First-principles data

Task: estimate the r2SCAN+rVV10 result for Ba2SiSe2S2 (P21/m).
Answer: elastic constant C46 -2.2 GPa

Q: What does DFT-HSE06 give for BaSi4O9 (P321)?
A: The computed energy gap is 6.5 eV.

Q: What does DFT-r2SCAN give for GaIrTi2 (F-43m)?
A: The net spin moment is 0.5 μ_B/atom.

Q: What does r2SCAN+rVV10 give for C20H34N2NiO4P2S4 (P-1)?
A: The modulus of the nickel nuclear quadrupole coupling e²Qq/h is 14.0 MHz, the position of the highest-frequency peak in the nickel NQR spectrum is 7.14 MHz, the electric field gradient (EFG) Vzz at phosphorus nuclei is -3.36 ×10²¹ V/m² and the phosphorus electric field gradient (EFG) asymmetry parameter is 0.40.

Q: What does DFT-r2SCAN give for Ir-193 Moessbauer spectrometry of Ir2TiHfLa (I-4m2)?
A: The isomer shift at Ir nuclei with respect to a metallic Ir absorber is 2.68 mm/s.

Task: estimate the DFT-r2SCAN result for CaLaIr2Zn (Imm2).
Answer: average Bader charge of Ca 1.34 e, average Bader charge of La 1.42 e, average Bader charge of Ir -1.42 e and average Bader charge of Zn 0.06 e

Task: estimate the DFT-r2SCAN result for half-Heusler SnCoTa.
Answer: pressure coefficient of the band gap dE_g/dP 4.4 meV/GPa, computed hydrostatic deformation potential of the gap (dE_g/dlnV) -0.79 eV, computed aV (lowest direct gap) -0.92 eV and B 180 GPa

Q: What does r2SCAN+U give for Mn3CoO8 (P63mc)?
A: The computed Eg (direct) is 1.14 eV.

Q: What does r2SCAN+U give for ferric fluoride (P6/mmm)?
A: The energy above the convex hull is 19 meV per atom and the crystal density is 3.01 g/cm^3.
Experimentally, FeF3 (R-3c) has a density of 3.5 g/cm³.

Q: What does DFT-r2SCAN give for AgMnLaGe2 (I-4m2)?
A: The Drude plasma energy ħΩ_p is 3.43 eV, the Fermi velocity vF (rms) is 4.94 ×10⁵ m/s, the electrical resistivity times electron MFP is 23.6 ×10⁻¹⁶ Ω m², the minimum plasma frequency is 3.37 eV, the ħω_p (max) is 3.55 eV and the ρλ product along the best axis is 18.8 ×10⁻¹⁶ Ω m².

Q: What does DFT-r2SCAN give for TiNbCr4 (F-43m)?
A: The Drude plasma energy ħΩ_p is 4.52 eV, the Fermi velocity vF (rms) is 4.37 ×10⁵ m/s and the electrical resistivity times electron MFP is 10.9 ×10⁻¹⁶ Ω m².

Q: What does DFT-r2SCAN give for LaPdAl2Ge (I4mm)?
A: The ε″ (interband, 3 eV) is 15 and the ε″ (interband, 5 eV) is 8.8.